First-principles data

At the r2SCAN+rVV10 level, C19H15BrN2O (P-1, No. 2) shows an electron effective mass for density of states calculations of 5.7 m_0, a Nc at room temperature of 3.4e+20 cm^-3, a gap to the next-higher conduction band of 0.05 eV, an effective mass of a hole (m*h) of 5.3 m_0, a hole density-of-states effective mass of 4.7 m_0 and an effective density of states at the valence band edge at room temperature of 2.6e+20 cm^-3. At the r2SCAN+rVV10 level, F2 In1 Tl1 (P4mm, No. 99) shows a principal EFG component Vzz at the Tl site of -4.00 ×10²¹ V/m², a η of the EFG at Tl of 0.00, a principal EFG component Vzz at the In site of -9.28 ×10²¹ V/m², a η of the EFG at In of 0.00, an In quadrupolar coupling magnitude of 173 MHz and a highest ν_NQR(In) of 28.9 MHz.